- CaZn4Al2 (I4/mmm), (101) surface, 12.3 Å film: r2SCAN meta-GGA work function 4.45 eV
- (100)-oriented tetragonal FePd8 surface (I4/mmm), t_film = 8.2 Å: r²SCAN+rVV10 work function 4.66 eV
- TaOI2, neutral I monovacancy (site 1 of 2) in a sheet, 32-atom supercell: r²SCAN+D3(BJ)-ATM (remark: doubtful) work function 3.79 eV
- (110)-oriented tetragonal WMoSi2 surface (P4mm), t_film = 13.4 Å: HSEsol work function 4.61 eV
- CaFeNiAs2, (100) film, ≈8 Å thick, As → Bi substitution at the outermost As sites: DFT (PBEsol) work function 3.97 eV
- (100)-oriented tetragonal CaRuSn surface (P4/nmm), t_film = 13.5 Å: r²SCAN+rVV10 work function 3.67 eV
- (11-20)-oriented rhombohedral Co5Pd3 surface (R3m), t_film = 3.9 Å: DFT (PBEsol) work function 4.67 eV
- Hf3Cu4Si2 (P-62m), (10-10) surface, 10.8 Å film: DFT (PBEsol) work function 3.59 eV